Simulation summary

crystal  symmetry  case  theory  remark  result
Ca3In2Si3O12 garnet  -  self-localized hole  DFT (r2SCAN)  -  polaron self-trapping energy 0.88 eV; Et − Ev 2.52 eV; lattice deformation energy 1.64 eV
4H-silicon carbide  -  P_C-V_Si associate  hybrid DFT (HSE06)  P_C–v_Si(-1) can rearrange into a lower defect; P_C–v_Si can rearrange into a lower defect; v_Si can rearrange into a lower defect  complex binding energy (energy released on pairing) for P_C (q = +1) + V_Si (q = -2) → (P_C–V_Si) (q = -1) 3.50 eV
BeSnSb2  I-42d  (001) surface, ending in half a plane of Sb over BeSn, from the bulk band edges  hybrid DFT (HSE06)  -  electron affinity χ 4.4 eV
CuHg2AlS4  I-4  Al_Cu center  r2SCAN with HSE06 band edges  further charges may be stable  double donor level (+/2+) above Ev 1.30 eV; double donor level (+/2+) below Ec 0.03 eV; donor level (0/+) above Ev 1.33 eV; donor level (0/+) below Ec 0.01 eV
Fe10O11  P-1  (010) surface plane, O termination above Fe and O  r2SCAN+U  -  direction-averaged surface stress (tensile positive) 1.0 N/m
Ba2MgC6O6N6  R-3  Co_Mg center  r2SCAN with HSE06 band edges  -  ZPL energy for electron capture by the +1 charge state 4.45 eV; lattice reorganization energy λ (e⁻ capture, initial q = +1) 0.76 eV; mean energy of the phonons coupled to electron capture by a center of charge +1 103 meV; Huang–Rhys factor (lower bound) for electron capture in the +1 charge state 7.4; classical nonradiative multiphonon (NMP) barrier for electron capture in charge state +1 4.48 eV; PL band maximum ħω_max for radiative capture of a CBM electron in charge state +1 3.69 eV
SiO2  Cc  interstitial Li, in the growth that favours it most  r2SCAN with HSE06 band edges  -  formation energy (charge 0, Fermi level at VBM) 3.26 eV
CaxSr1−xNi4O8 (x = 0.5)  R-3m  random solid solution  r2SCAN+U  -  ΔEf -1.3 eV/atom
rhombohedral K2Sn2O3  R-3m  (01-12) surface plane, K2O termination above Sn2O2, from the bulk band edges  hybrid DFT (HSE06)  -  E_vac − E_VBM 2.2 eV
sinoite (disilicon dinitride oxide)  -  F_O-O_N associate  DFT (r2SCAN)  -  transition level (0/2+) above Ev 1.88 eV; transition level (2-/0) above Ev 4.70 eV
zinc-blende SiGe  -  As_Si-V_Ge associate, ordered alloy phase  hybrid DFT (HSE06)  As_Si–v_Ge(-1) can rearrange into a lower defect; v_Ge(-1) can rearrange into a lower defect  complex binding energy (energy released on pairing) for Fermi level in the middle of the gap 1.45 eV
Rb2LiLa(BO3)2  P21/c  (10-2) surface plane, Li termination above O  DFT (r2SCAN)  -  filled surface-state position with respect to the VB maximum 0.47 eV; depth of empty surface states below the conduction band minimum 0.68 eV; direction-averaged surface stress (tensile positive) -0.3 N/m